With r²SCAN, we obtain for an O vacancy with 2 N in place of 2 O beside it near the interface of amorphous Al2O3 on amorphous SiO2 (0.6 Å into the amorphous Al2O3 from interface 1) (remark: one site in one model; the glass itself may hold the carrier; includes a wider rearrangement of the stack; the same calculation in HSE06 missed its lab check) a -1/-2 CTL referenced to the VBM of amorphous Al2O3 of 4.36 eV.